Simulation summary

compound; symmetry; system; functional; remark; result
gaseous Pd(CO)4; -; name: tetracarbonylpalladium; binary-encounter-Bethe (BEB) theory on Hartree-Fock orbitals with an ωB97M-V threshold; "not checked against measurements; Hartree-Fock's electronic state may differ from DFT's"; "electron-impact total ionization cross section (TICS) at 70 eV 15.4 Å²; electron-impact total ionization cross section (TICS) at 100 eV 15.8 Å²; electron-impact total ionization cross section (TICS) at 200 eV 13.7 Å²; electron-impact total ionization cross section (TICS) at 500 eV 8.61 Å²; electron-impact total ionization cross section (TICS) at 1000 eV 5.38 Å²"
amorphous Al2O3 with 7.2 OH groups/nm²; -; "C atom (bonded to N and 2 C; one of 2 alike) of intact adsorbed benzotriazole, coverage 0.90 per nm²"; HSE06 ΔSCF on r2SCAN+rVV10 geometries; "its lab check passed, but had no case like this; one small patch, and a learned potential made the glass; the surface is metastable, as it has a lower form"; C 1s core-level binding energy (CLBE, from the surface's pre-adsorption vacuum level, aligned to one measured peak) 291.43 eV
Ge–Si bond oxidation in GeH2(SiH3)-SiH3 (SiGe model cluster) by aqueous HO2⁻; -; 1 further explicit water, etchant at 1 mol/L, multistep oxidation; ωB97M-V/SMD//B3LYP-D4; "this method missed its lab check; with so few waters the separated reactants lie too high, so the etchant seems too reactive"; "Gibbs energy change ΔG for forming the prereaction complex from the separated reactants at 25 °C 26.5 kJ/mol; free energy of the Si–O bond-forming transition state TS1 relative to the isolated reactants at 25 °C 29.8 kJ/mol; intermediate Gibbs free energy w.r.t. reactants at infinite separation (unbroken bond, 25 °C) -0.3 kJ/mol; Gibbs energy of the second transition state relative to the separated reactants (Ge-O forms, Ge-Si breaks and O-O breaks, 25 °C) 34.0 kJ/mol; Gibbs free energy change from the separated reactants to the product complex at 25 °C -417.2 kJ/mol"
N in an interstitial site of the (114) symmetric tilt grain boundary about [1-10] in C11b MoSi2; -; most stable site, one solute atom per 0.81 nm²; r²SCAN; -; "shortest N-Si distance from the solute 1.74 Å; N solute charge from Bader analysis -2.61 e; atomic volume of the N solute (Voronoi) 9.4 Å³"
orthorhombic V2C; -; r2SCAN structure, axes a < c < b; r²SCAN; -; areal ballistic conductance for transport normal to the (111) plane 0.391 ×10¹⁵ S/m²
non-polar orthorhombic (Pbcn) HfO2 with Y on 12.5% of the cation sites and F on 6.25% of the anion sites; -; stress-free, one quasi-random Hf28Y4O60F4 cell; r2SCAN+rVV10; not checked against measurements; "minimum pseudocubic lattice parameter 4.999 Å; intermediate edge length of the pseudocubic cell 5.203 Å; largest of the three pseudocubic cell lengths 5.627 Å"
solid Cu4(C3H5O2)4 (C3H5O2 has SMILES CCC(=O)[O-]); -; molecular crystal, space group P-1, 2 formula units per primitive cell, an ordered model of a disordered crystal; rev-vdW-DF2; the crystal's bond lengths may be wrong, to judge by measurements; shortest intermolecular copper–copper contact distance 3.36 Å
bare Ru(0001); -; "reaction AlCl3 → AlCl2* + Cl* at a full inhibitor layer of (dimethylamino)trimethylsilane (bound by SiMe3(NMe2) → SiC5H14N* + ½ H2; 1.9 per nm²), 1.57 nm² cell, gas at 10 Pa"; transition-state theory on r2SCAN+rVV10; "not checked against measurements; from a constrained structure, not a true saddle; the inhibitors move aside, over an unknown barrier; the top may be a constrained point on the way into the layer; with estimated vibrations"; "Arrhenius activation energy referenced to the adsorbed state at 250 °C 1.61 eV; log10(A / s⁻¹) for the reaction from the adsorbed state at 250 °C 13.5; log10 of the first-order rate constant for reaction of the adsorbed species, in s⁻¹, at 250 °C -2.0; decadic logarithm of the reverse reaction rate constant, k in s⁻¹, at 250 °C -9.3; log10 of the reaction probability per surface collision at 250 °C -5.5"
bare (100) face of TiN; -; "reaction CH3S* → CH3* + S* at a full inhibitor layer of methanethiol (bound by MeSH → CH3S* + ½ H2; 6.2 per nm²), 1.78 nm² cell"; RPBE//r2SCAN+rVV10; r2SCAN+rVV10 missed its lab check on layers' densities and losses; activation energy barrier 1.99 eV
amorphous In-Ga-Zn oxide (In:Ga:Zn = 2:1:1); -; "10 non-hydroxyl O atoms (those within 4 Å of the defect) at interstitial H (charge -1; as a hydroxyl; nearest metals Zn at 2.4 Å, Ga at 2.9 Å, In at 2.9 Å, In at 2.9 Å and In at 3.0 Å)"; r²SCAN; "not checked against measurements; a learned potential made the glass; it may ionize in a larger cell; metals trap two of the electrons, and in HSE06 such forms are almost never as stable as charge +1; without the cell's charged background, about 0.2 eV higher per unit of positive charge"; average initial-state O 1s BE shift vs. the same atoms in the defect-free cell -0.23 eV
gas-phase dissociation GeMe2Br → GeMe2 + Br; -; -; B2GP-PLYP-D3(BJ)//ωB97X-D3(BJ); "not checked against measurements; a structure keeps a stray imaginary mode"; bond dissociation energy at 0 K 2.60 eV
gas-phase dissociative electron attachment e⁻ + SiH2Ph → SiH2⁻ + Ph; -; -; B2GP-PLYP-D3(BJ)//ωB97X-D3(BJ); not checked against measurements; thermochemical threshold at 0 K 2.32 eV
polar orthorhombic HfO2; Pca21; F on the O site, on the O site with 3 Hf neighbours at a mean 2.10 Å, net spin 1 μB at charge 0 and 0 μB at charge -1, in a metastable form at charge 0; HSE06; "one charge is never the lowest (negative U); such energies were too low in their lab check"; "vertical photoionization energy for electron emission from charge state -1 2.09 eV; vertical emission energy for recombination of a valence band hole with the defect in charge state -1 4.00 eV"
bare Co(0001); -; Cl atom (bonded to 3 Co of the surface) of reacted SiMe3Cl (split into C2H6Si (on Co), CH3 (on Co) and Cl (on Co)), coverage 1.19 per nm²; r2SCAN ΔSCF on r2SCAN+rVV10 geometries; "not checked against measurements; other products may be lower"; "core-level Cl 2p3/2 binding-energy shift (relative to Cl bonded to Si in gaseous SiMe3Cl, after adding the adsorbate-free surface's work function) -1.57 eV; initial-state part of the Cl 2p3/2 shift (relative to Cl bonded to Si in gaseous SiMe3Cl, after adding the adsorbate-free surface's work function) 1.66 eV; final-state (screening) part of the Cl 2p3/2 shift (relative to Cl bonded to Si in gaseous SiMe3Cl, after adding the adsorbate-free surface's work function) -3.23 eV"
single Sn-for-Ti substitution 1.8 Å under the terminating Si plane of C54 TiSi2(111); -; axes a < b < c, Sn relaxes off the site; rev-vdW-DF2; "this method missed its lab check on pure metals; the clean surface is partly reconstructed; metastable, as the impurity lies lower away from the site"; "substitution energy E_sub (Sn from solid α-Sn, Ti to solid Ti) 3.17 eV; energy of the impurity at this site relative to the same kind of site 4.7 Å deep (negative means more stable here) -1.40 eV"
anatase-type TiO2 containing 1 oxygen vacancy and 2 Ti-site Er for every 8 formula units; -; lowest arrangement found, stress-free; r2SCAN+rVV10; "this method missed its lab check; the anatase cell is probably only metastable; the anatase cell is partly reconstructed; these methods wrongly put other TiO2 phases below rutile"; total energy with respect to the rutile phase -63.7 meV per formula unit
the gas-phase dissociation CuCp(CNMe) → Cu(CNMe) + Cp; -; CNMe: methyl isocyanide; ωB97M-V//ωB97X-D3(BJ); not checked against measurements; bond dissociation energy at 0 K 3.73 eV
interstitial fluorine at the coincidence interface joining the (110) face of tetragonal WSi2 to the tantalum-terminated (0001) face of TaN in the WC structure; -; one solute atom per 0.71 nm², matched at 4:9 surface cells, rotated by 0.2°, TaN strained by 3.1% and 2.3%; PBEsol; "not checked against measurements; an idealized interface, with no sites tried inside the TaN"; E_seg,min (bulk interstitial reference in WSi2, negative = bound) -4.19 eV
amorphous InGaZnO4; -; "O vacancy holding one H (charge 0; as H on metal; the missing O was bonded to 2 In and 1 Ga; nearest metals Ga at 2.1 Å, Ga at 2.3 Å, In at 2.5 Å, In at 2.7 Å and In at 3.4 Å)"; HSE06; "not checked against measurements; a learned potential made the glass; it may ionize in a larger cell"; E(q) − [E(q+1) + E(q−1)]/2 (positive means charge state q is never stable) 0.75 eV
H abstraction from adsorbed cyclopentadiene by the Rh(211) surface to form Cp(ads) and H(ads); -; -; r2SCAN+rVV10//rev-vdW-DF2; "the same calculation in rev-vdW-DF2 missed its lab check; the slab's lower magnetic state isn't used"; "E_a from the adsorbed reactant 0.55 eV; saddle-point energy with respect to the gaseous reactant -2.58 eV"
cyclo-CH2CH2CH2CHCH2CH2CHCH adsorbed on Ir(211); -; -; rev-vdW-DF2; -; "q_ads (Bader) -0.13 e; work-function difference between the surface with and without the adsorbate, one adsorbate per 1.09 nm² -1.02 eV; highest harmonic vibrational frequency of the adsorbate 3008 cm⁻¹"
4-monolayer WS2 film in the AbA/BcB/CaC/AbA configuration; -; sites lettered from the bottom, anions in capitals; optB86b-vdW; not checked against measurements; "interplanar spacing across the van der Waals gap between layers 1 and 2 from the bottom 3.067 Å; interplanar spacing across the van der Waals gap between layers 2 and 3 from the bottom 3.064 Å; interplanar spacing across the van der Waals gap between layers 3 and 4 from the bottom 3.067 Å"
incoming Br atom adsorbed on Mo(110) with 23.2 B per nm² already on the surface; -; 1.12 nm² cell; r2SCAN+rVV10//rev-vdW-DF2; the same calculation in rev-vdW-DF2 missed its lab check on clean surfaces; "adsorption energy E_ads (negative = bound) -2.81 eV; change in adsorption energy relative to the clean surface (positive = weaker binding) 1.43 eV"
isolated neutral V–Ba atom pair; -; lowest electronic state found, spin-unrestricted; scalar-relativistic r2SCAN; -; "spin-squared expectation value ⟨S²⟩ at 1.3 Å 3.76; spin-squared expectation value ⟨S²⟩ at 1.4 Å 3.77; spin-squared expectation value ⟨S²⟩ at 1.5 Å 3.78; spin-squared expectation value ⟨S²⟩ at 1.6 Å 3.79; spin-squared expectation value ⟨S²⟩ at 1.8 Å 8.79; spin-squared expectation value ⟨S²⟩ at 2 Å 8.87"